DFT results

(Li, Al)-codoped w-ZnO with Li on 8.33% and Al on 8.33% of cation sites, stress-free, one quasi-random Zn40Li4Al4O48 cell by DFT-PBEsol (remark: the same calculation in r2SCAN+rVV10 missed its lab check) → ε∞ (E ⊥ c) 4.66, electronic dielectric constant along [0001] 4.70